First-principles data

crystal & case & method & remark & highest filled level relative to the polar Pca21 phase's (aligned at the anions) [eV] & lowest empty level relative to the polar Pca21 phase's (aligned at the anions) [eV] \\
\hline
antipolar Pbca-Hf0.75Zr0.25O2 with 3.12% of the host cations replaced by barium and 1.56% of the oxygen sites left vacant to compensate & stress-free, one quasi-random Hf23Zr8BaO63 cell & HSE06 on r2SCAN+rVV10 geometries & not checked against measurements & -0.09 & 0.20 \\
HfO2:Si,Ti (6.25 and 6.25 cat%, respectively) in the monoclinic P21/c phase & stress-free, one quasi-random Hf28Si2Ti2O64 cell & HSE06 on r2SCAN+rVV10 geometries & not checked against measurements; the polar phase is strongly distorted; a more distorted form of the stress-free monoclinic phase is lower & 0.08 & 0.04 \\